Simulation summary

* monoclinic Al₈Co₃ (C2/m), neutral point defect V_Al (site 4 of 4), 33-site supercell, μ_Co at the Co-rich limit: SevenNet-0 (machine-learned potential) defect formation energy -0.87 eV
* D022 Al₃V, (100) surface, slab thickness = 5.6 Å: MACE-MPA-0 (machine-learned potential) surface energy 1.69 J/m²
* LaYO3 (C2/m), (001) surface, 22.9 Å film: HSE06 ionization potential 5.85 eV
* trigonal SnSi₅C₄Ge₂ (P3m1), point defect As_C (site 4 of 4), site fraction 1/12: PET-OMat-S (machine-learned potential) substitution energy 0.21 eV